Simulation summary

Calculations on zirconium diboride [P6/mmm] (AlB2-type, (11-20)[0001] shear, other stress components relaxed) with r2SCAN (remark: past the first instability in r2SCAN) yield a shortest Zr–B bond length at peak stress among bonds present in the unstrained crystal of 2.35 Å, a maximum Zr–B bond length at peak stress (bonds as defined in the unstrained crystal) of 2.95 Å, a min. B-B distance at max. stress (neighbors defined at zero strain) of 1.82 Å and a maximum B-B distance at maximum stress among pairs that are neighbors at zero strain of 1.98 Å.